Computed values

In2Ga2STe3 (space group R3m), (11-20) surface, 6.2 Å film / AM05 / ionization potential: 4.6 eV
GaInNAs (space group R3m, no. 160), (11-20) face, 9.3 Å thick film / DFT (LDA) / ionization potential: 4.8 eV
wurtzite-derived Mg2SbN3, (110) face, 5.1 Å thick film / DFT-r2SCAN / ionization potential: 5.4 eV
Sb3AsS6, freestanding sheet / DFT-HSE06 (remark: doubtful) / ionization potential: 5.8 eV